DFT results

## Ag3Ga2Al4 (P-3m1), spin-orbit: if heavy
linear response in r2SCAN results
electron-phonon coupling λ: 0.45

## rhombohedral Mg3B2O2 (R-3m), spin-orbit: if heavy
linear response in r2SCAN results
electron-phonon coupling λ: 0.60

## Tc7C (R-3), spin-orbit: if heavy
linear response in r2SCAN results
electron-phonon coupling λ: 1.51

## trigonal Ti3NbN4 (P-3m1)
linear response in r2SCAN results
electron-phonon coupling λ: 0.55

## RuCu7H6 (Fm-3m), spin-orbit: if heavy
linear response in r2SCAN results
electron-phonon coupling λ: 0.68

## tetragonal Y3Co2B2N3 (I4/mmm)
linear response in r2SCAN results
electron-phonon coupling λ: 0.11

## tetragonal NiAlSi (P4_2/mmc), spin-orbit: if heavy
linear response in r2SCAN results
electron-phonon coupling λ: 0.23

## tetragonal Tc5Si3 (I4/mcm), spin-orbit: if heavy
linear response in r2SCAN results
electron-phonon coupling λ: 1.04

## Ti3TcZn (I4mm), spin-orbit: if heavy
linear response in r2SCAN results
electron-phonon coupling λ: 0.53

## tetragonal Mo2Si (I4/mcm), spin-orbit: if heavy
linear response in r2SCAN results
electron-phonon coupling λ: 0.67

## rhombohedral Ca2N (R-3m)
linear response in r2SCAN results
electron-phonon coupling λ: 0.10

## WC-type RuB, spin-orbit: if heavy
linear response in r2SCAN results
electron-phonon coupling λ: 0.24